DFT results

DFT (PBEsol) gives In₂AsN (space group #123) (at 6 GPa) an electronic density of states near the Fermi level (within about 0.2 eV) of 0.406 states/eV per atom and an average Fermi velocity of 5.626 10⁵ m/s.